Calculated properties

Formula	System	Functional	Remark	ε(+1/0) − E_VBM, 4H-SiC [eV]
Si substituting for C close to the interface between SiO2 and 4H-SiC(1-100)	0.2 Å from interface 1 in a-SiO2, coordinated by 1 O and 3 Si	TASK	one site in one model; the same calculation in HSE06 missed its lab check	0.27